Calculated properties

[PBE+D3(BJ)] rhombohedral Nb3Br8 (triniobium octabromide) (No. 166), (0001) in-plane biaxial strain of +1%: strain normal to the (0001) plane = -0.420 %
[DFT (PBEsol)] rhombohedral Co3Pd (No. 166), (0001) in-plane biaxial strain of -1%: strain normal to the (0001) plane = 0.644 %
[DFT (PBEsol)] rhombohedral ordered Cd0.2Hg0.8S (No. 160), (0001) in-plane biaxial strain of -2.4%: strain normal to the (0001) plane = 2.327 %
[rVV10] trigonal GST-147, (0001) in-plane biaxial strain of -2.4%: strain normal to the (0001) plane = 2.641 %
[DFT (PBEsol)] trigonal ordered Cd0.75Hg0.25Te (No. 156), (0001) in-plane biaxial strain of +0.5%: strain normal to the (0001) plane = -0.385 %
[PBE+D3(BJ)] trigonal HfPtSe3Te (No. 156), (0001) in-plane biaxial strain of -2%: strain normal to the (0001) plane = 1.718 %
[DFT (PBEsol)] rhombohedral CdSiAs2 (cadmium silicon arsenide) (No. 160), (0001) in-plane biaxial strain of -2.4%: strain normal to the (0001) plane = 1.756 %
[PBE+D3(BJ)] hexagonal GaBNP (No. 187), (0001) in-plane biaxial strain of -0.5%: strain normal to the (0001) plane = 0.134 %
[DFT (PBE)] alpha-gallium phosphate, (0001) in-plane biaxial strain of +2%: strain normal to the (0001) plane = -1.032 %
[DFT (PBE)] rhombohedral Fe2ScIn3S8 (No. 166), (0001) in-plane biaxial strain of +1.5%: strain normal to the (0001) plane = -1.261 %
[PBE+D3(BJ)] NbWSe4 (P-6m2), +1.2% biaxial strain in the (0001) plane: strain normal to the (0001) plane = -0.374 %
[DFT (PBEsol)] rhombohedral PdIr (No. 166), (0001) in-plane biaxial strain of +1.2%: strain normal to the (0001) plane = -0.809 %
[PBE+D3(BJ)] rhombohedral ordered W0.5Mo0.5S2 (No. 160), (0001) in-plane biaxial strain of -2.4%: strain normal to the (0001) plane = 1.258 %
[DFT (PBEsol)] rhombohedral ordered Ge0.6Si0.4 (No. 166), (0001) in-plane biaxial strain of -2.4%: strain normal to the (0001) plane = 1.010 %
[DFT (PBEsol)] rhombohedral ordered AlP0.5As0.5 (No. 160), (0001) in-plane biaxial strain of +2.4%: strain normal to the (0001) plane = -1.261 %
[DFT (PBE)] rhombohedral ordered Zr0.5Ti0.5N (No. 166), (0001) in-plane biaxial strain of +1.6%: strain normal to the (0001) plane = -1.237 %